Calculated properties

Q: What does r²SCAN+rVV10 with HSE06 band edges give for I on As's site in zinc-blende InAs (F-43m) (with the pure elements as reservoirs) (remark: not converged with the cell's size; not checked against measurements)?
A: The formation energy ΔEf with the Fermi level at the center of the bandgap is 0.07 eV and the q minimizing the formation energy E_f(q) at EF = Eg/2 above the VBM is 2 e.

Q: What does r²SCAN with HSE06 band edges give for a tantalum substitutional on germanium in α-quartz germania (P3121, no. 152) (atoms exchanged with reservoirs of the pure elements) (remark: not checked against measurements)?
A: The formation energy ΔEf with the Fermi level at the center of the bandgap is -4.39 eV and the q minimizing the formation energy E_f(q) at EF = Eg/2 above the VBM is 1 e.

Task: estimate the HSE06 result for a gallium substitutional on silicon in zinc-blende silicon carbide (atoms exchanged with reservoirs of the pure elements) (remark: not checked against measurements).
Answer: formation energy ΔEf with the Fermi level at the center of the bandgap 2.31 eV, q minimizing the formation energy E_f(q) at EF = Eg/2 above the VBM -1 e and ΔEf(q = -1) with the Fermi energy at the VBM 3.43 eV

Q: What does r²SCAN with HSE06 band edges give for interstitial chlorine in 2H-aluminum nitride (atoms exchanged with reservoirs of the pure elements) (remark: a lower state may be missing; not converged with the cell's size; not checked against measurements)?
A: The formation energy ΔEf with the Fermi level at the center of the bandgap is 7.02 eV and the q minimizing the formation energy E_f(q) at EF = Eg/2 above the VBM is 1 e.

Task: estimate the r²SCAN with HSE06 band edges result for substitutional manganese in silicon-I (atoms exchanged with reservoirs of the pure elements) (remark: not checked against measurements).
Answer: formation energy ΔEf with the Fermi level at the center of the bandgap 1.95 eV and q minimizing the formation energy E_f(q) at EF = Eg/2 above the VBM 0.00 e

Q: What does r²SCAN with HSE06 band edges give for a lithium substitutional on titanium in rutile titania (P42/mnm, no. 136) (atoms exchanged with reservoirs of the pure elements) (remark: not checked against measurements)?
A: The formation energy ΔEf with the Fermi level at the center of the bandgap is 5.91 eV and the q minimizing the formation energy E_f(q) at EF = Eg/2 above the VBM is -3 e.

Q: What does HSE06 give for interstitial zinc in ferroelectric LN (R3c, no. 161) (atoms exchanged with reservoirs of the pure elements) (remark: a lower state may be missing; the guest may have taken a host atom's site; not checked against measurements)?
A: The formation energy ΔEf with the Fermi level at the center of the bandgap is -1.33 eV, the q minimizing the formation energy E_f(q) at EF = Eg/2 above the VBM is 2 e, the ΔEf(q = +2) with the Fermi energy at the VBM is -6.56 eV and the ΔEf(q = +1) with the Fermi energy at the VBM is -2.00 eV.

Task: estimate the r²SCAN with HSE06 band edges result for interstitial palladium in sinoite (disilicon dinitride oxide) (atoms exchanged with reservoirs of the pure elements) (remark: a lower state may be missing; not checked against measurements).
Answer: formation energy ΔEf with the Fermi level at the center of the bandgap 2.95 eV and q minimizing the formation energy E_f(q) at EF = Eg/2 above the VBM 0.00 e

Task: estimate the r²SCAN with HSE06 band edges result for Si on O's site in monoclinic ZrO2 (P21/c) (on the 4e site with 3 Zr + 1 O neighbours at a mean 2.21 Å, with the pure elements as reservoirs) (remark: an unsure finite-size correction; not checked against measurements).
Answer: formation energy ΔEf with the Fermi level at the center of the bandgap 4.56 eV and q minimizing the formation energy E_f(q) at EF = Eg/2 above the VBM 6 e

Task: estimate the r²SCAN with HSE06 band edges result for Na on In's site in bixbyite In2O3 (Ia-3) (on the 24d site with 6 O neighbours at a mean 2.19 Å, with the pure elements as reservoirs) (remark: not checked against measurements).
Answer: formation energy ΔEf with the Fermi level at the center of the bandgap 4.25 eV and q minimizing the formation energy E_f(q) at EF = Eg/2 above the VBM 0.00 e

Task: estimate the HSE06 result for interstitial B in zinc-blende ZnSe (F-43m) (with the pure elements as reservoirs) (remark: a lower state may be missing; not checked against measurements).
Answer: formation energy ΔEf with the Fermi level at the center of the bandgap 4.06 eV, q minimizing the formation energy E_f(q) at EF = Eg/2 above the VBM 1 e, ΔEf(q = +3) with the Fermi energy at the VBM 1.17 eV, ΔEf(q = +1) with the Fermi energy at the VBM 2.85 eV, ΔEf(q = 0) with the Fermi energy at the VBM 4.83 eV and ΔEf(q = -1) with the Fermi energy at the VBM 7.04 eV

Task: estimate the r²SCAN+rVV10 with HSE06 band edges result for a boron substitutional on indium in indium(III) antimonide-I (atoms exchanged with reservoirs of the pure elements) (remark: an unsure finite-size correction; not checked against measurements).
Answer: formation energy ΔEf with the Fermi level at the center of the bandgap 2.31 eV and q minimizing the formation energy E_f(q) at EF = Eg/2 above the VBM 0.00 e

Task: estimate the HSE06 result for a lanthanum substitutional on gallium in α-gallium(III) oxide (R-3c, no. 167) (atoms exchanged with reservoirs of the pure elements) (remark: a hybrid suits this metal reservoir poorly; not checked against measurements).
Answer: formation energy ΔEf with the Fermi level at the center of the bandgap -1.58 eV, q minimizing the formation energy E_f(q) at EF = Eg/2 above the VBM 0.00 e, ΔEf(q = +3) with the Fermi energy at the VBM -3.11 eV, ΔEf(q = +1) with the Fermi energy at the VBM -2.24 eV and ΔEf(q = 0) with the Fermi energy at the VBM -1.58 eV

Task: estimate the rev-vdW-DF2 with HSE06 band edges result for a magnesium substitutional on scandium in cubic scandia (Ia-3, no. 206) (substitutional on Wyckoff site 24d with 6 oxygen atoms around it at a mean 2.12 Å, each species in equilibrium with its pure element) (remark: not checked against measurements).
Answer: formation energy ΔEf with the Fermi level at the center of the bandgap 2.93 eV and q minimizing the formation energy E_f(q) at EF = Eg/2 above the VBM -1 e

Task: estimate the r²SCAN with HSE06 band edges result for a hafnium substitutional on magnesium in rock-salt magnesia (atoms exchanged with reservoirs of the pure elements) (remark: not checked against measurements).
Answer: formation energy ΔEf with the Fermi level at the center of the bandgap -0.65 eV and q minimizing the formation energy E_f(q) at EF = Eg/2 above the VBM 2 e

Task: estimate the rev-vdW-DF2 with HSE06 band edges result for interstitial boron in alpha-beryllia (atoms exchanged with reservoirs of the pure elements) (remark: a lower state may be missing; not checked against measurements).
Answer: formation energy ΔEf with the Fermi level at the center of the bandgap 8.22 eV and q minimizing the formation energy E_f(q) at EF = Eg/2 above the VBM 1 e

Q: What does rev-vdW-DF2 with HSE06 band edges give for an iridium substitutional on silicon in tetragonal GeSi3 (P-4m2, no. 115) (ordered alloy, 1c site coordinated by 4 Si (mean distance 2.36 Å), elemental reservoirs) (remark: not checked against measurements)?
A: The formation energy ΔEf with the Fermi level at the center of the bandgap is 0.40 eV and the q minimizing the formation energy E_f(q) at EF = Eg/2 above the VBM is 1 e.

Task: estimate the r²SCAN+rVV10 with HSE06 band edges result for interstitial hydrogen in rhombohedral indium monoselenide (atoms exchanged with reservoirs of the pure elements) (remark: a lower state may be missing; not checked against measurements).
Answer: formation energy ΔEf with the Fermi level at the center of the bandgap 0.94 eV and q minimizing the formation energy E_f(q) at EF = Eg/2 above the VBM 1 e

Q: What does HSE06 give for Ge on P's site in In4AsP3 (P-43m) (an ordered alloy, with the pure elements as reservoirs) (remark: not checked against measurements)?
A: The formation energy ΔEf with the Fermi level at the center of the bandgap is 1.55 eV, the q minimizing the formation energy E_f(q) at EF = Eg/2 above the VBM is -1 e and the ΔEf(q = -1) with the Fermi energy at the VBM is 2.12 eV.

Task: estimate the r²SCAN with HSE06 band edges result for a silicon substitutional on indium in wurtzite indium(III) nitride (P63mc, no. 186) (atoms exchanged with reservoirs of the pure elements) (remark: an unsure finite-size correction; not checked against measurements).
Answer: formation energy ΔEf with the Fermi level at the center of the bandgap -3.41 eV and q minimizing the formation energy E_f(q) at EF = Eg/2 above the VBM 1 e

Task: estimate the r²SCAN with HSE06 band edges result for Na on Hf's site in HfO2 (Pca21) (with the pure elements as reservoirs) (remark: not checked against measurements).
Answer: formation energy ΔEf with the Fermi level at the center of the bandgap 6.59 eV and q minimizing the formation energy E_f(q) at EF = Eg/2 above the VBM -3 e

Task: estimate the HSE06 result for a barium substitutional on molybdenum in molybdenite (molybdenum disulphide) (P63/mmc, no. 194) (atoms exchanged with reservoirs of the pure elements) (remark: not converged with the cell's size; a hybrid suits this metal reservoir poorly; not checked against measurements).
Answer: formation energy ΔEf with the Fermi level at the center of the bandgap 5.64 eV, q minimizing the formation energy E_f(q) at EF = Eg/2 above the VBM -1 e, ΔEf(q = 0) with the Fermi energy at the VBM 6.20 eV, ΔEf(q = -1) with the Fermi energy at the VBM 6.37 eV and ΔEf(q = -2) with the Fermi energy at the VBM 7.57 eV

Task: estimate the rev-vdW-DF2 with HSE06 band edges result for a phosphorus substitutional on gallium in zinc-blende gallium(III) arsenide (atoms exchanged with reservoirs of the pure elements) (remark: not checked against measurements).
Answer: formation energy ΔEf with the Fermi level at the center of the bandgap 2.33 eV and q minimizing the formation energy E_f(q) at EF = Eg/2 above the VBM 1 e

Task: estimate the r²SCAN with HSE06 band edges result for interstitial Ta in zinc-blende BP (F-43m) (with the pure elements as reservoirs) (remark: a lower state may be missing; not checked against measurements).
Answer: formation energy ΔEf with the Fermi level at the center of the bandgap 6.91 eV and q minimizing the formation energy E_f(q) at EF = Eg/2 above the VBM 1 e

Task: estimate the rev-vdW-DF2 with HSE06 band edges result for interstitial molybdenum in tetragonal PTO (atoms exchanged with reservoirs of the pure elements) (remark: a lower state may be missing; an unsure finite-size correction; not checked against measurements).
Answer: formation energy ΔEf with the Fermi level at the center of the bandgap 2.79 eV and q minimizing the formation energy E_f(q) at EF = Eg/2 above the VBM 4 e

Task: estimate the r²SCAN with HSE06 band edges result for a fluorine substitutional on silicon in FeSi-type ruthenium monosilicide (atoms exchanged with reservoirs of the pure elements) (remark: an unsure finite-size correction; not checked against measurements).
Answer: formation energy ΔEf with the Fermi level at the center of the bandgap 1.69 eV and q minimizing the formation energy E_f(q) at EF = Eg/2 above the VBM 1 e

Task: estimate the r²SCAN with HSE06 band edges result for substitutional cadmium in cubic carbon (Fd-3m, no. 227) (atoms exchanged with reservoirs of the pure elements) (remark: not converged with the cell's size; not checked against measurements).
Answer: formation energy ΔEf with the Fermi level at the center of the bandgap 15.72 eV and q minimizing the formation energy E_f(q) at EF = Eg/2 above the VBM 0.00 e

Q: What does rev-vdW-DF2 with HSE06 band edges give for a boron substitutional on oxygen in A-type lanthana (Wyckoff site 1a, neighbours La: 6, O: 6, mean distance 2.94 Å, each chemical potential equal to the energy per atom of the pure element) (remark: an unsure finite-size correction; not checked against measurements)?
A: The formation energy ΔEf with the Fermi level at the center of the bandgap is 5.21 eV and the q minimizing the formation energy E_f(q) at EF = Eg/2 above the VBM is 5 e.

Q: What does rev-vdW-DF2 with HSE06 band edges give for a zirconium substitutional on arsenic in α-arsenic tritelluride (at the 4i position with 6 Te nearest neighbours, average bond length 2.87 Å, with elemental reservoirs) (remark: not checked against measurements)?
A: The formation energy ΔEf with the Fermi level at the center of the bandgap is -2.16 eV and the q minimizing the formation energy E_f(q) at EF = Eg/2 above the VBM is 1 e.

Task: estimate the r²SCAN with HSE06 band edges result for a hydrogen substitutional on nitrogen in orthorhombic silicon carbodiimide nitride (Aea2, no. 41) (Wyckoff position 8b, coordinated by 1 C at an average distance of 1.21 Å, chemical potentials referenced to the elemental phases (Δμi = 0)) (remark: not checked against measurements).
Answer: formation energy ΔEf with the Fermi level at the center of the bandgap 2.32 eV and q minimizing the formation energy E_f(q) at EF = Eg/2 above the VBM 0.00 e

Task: estimate the rev-vdW-DF2 with HSE06 band edges result for a silicon substitutional on selenium in 2H-tungsten diselenide (P63/mmc, no. 194) (atoms exchanged with reservoirs of the pure elements) (remark: not checked against measurements).
Answer: formation energy ΔEf with the Fermi level at the center of the bandgap 2.73 eV and q minimizing the formation energy E_f(q) at EF = Eg/2 above the VBM -1 e

Task: estimate the HSE06 result for an antimony substitutional on yttrium in rhombohedral yttrium oxyfluoride (R-3m, no. 166) (atoms exchanged with reservoirs of the pure elements) (remark: a hybrid suits this metal reservoir poorly; not checked against measurements).
Answer: formation energy ΔEf with the Fermi level at the center of the bandgap 7.18 eV, q minimizing the formation energy E_f(q) at EF = Eg/2 above the VBM 0.00 e, ΔEf(q = +2) with the Fermi energy at the VBM 2.24 eV and ΔEf(q = 0) with the Fermi energy at the VBM 7.18 eV